Simulation summary

Within r2SCAN+rVV10, a C atom (bonded to N and 3 C; one of 2 alike) of intact adsorbed W(NtBu)2(NMe2)2 on hydroxylated monoclinic HfO2(-111), with 2.3 terminal OH and 2.3 bridging OH per nm² (coverage 0.57 per nm²) (remark: at best metastable, as a reacted form is lower) is found to have a bond length C-N of 1.44 Å, a bond length C-C of 1.53 Å and a height above the adsorbate-free surface's top heavy atom of 2.7 Å.